Q: What does DFT (r2SCAN) give for Sn2CdPbSb4 in I-4, tetragonal (+1.6% biaxial strain in the (001) plane) (remark: without LO-TO splitting)?
A: The highest zone-center phonon frequency is 169 cm-1.

Q: What does DFT (LDA) give for ZnPt2Ru in P4/mmm, tetragonal?
A: The formation energy is -0.07 eV/atom.

Q: What does DFT (r2SCAN) give for trigonal BaSi2 in P-3m1 (at 2 GPa)?
A: The phonon-limited resistivity at 300 K is 27.8 μΩ cm.

Q: What does DFT-PBEsol give for AuTi3N in Pm-3m, cubic?
A: The lowest optical phonon at the zone centre (negative if imaginary) is 134.6 cm⁻¹.